RPBE predicts that GB diffusion of Hf in the Σ5 (210)[001] symmetric tilt GB of fcc Rh (remark: the same calculation in r2SCAN missed its lab check) has a migration barrier of the pair of substitutional Hf and a vacancy on Rh sites (along [1-20]) of 2.00 eV and a migration barrier of the Hf interstitial or interstitialcy (along [001]) of 1.58 eV.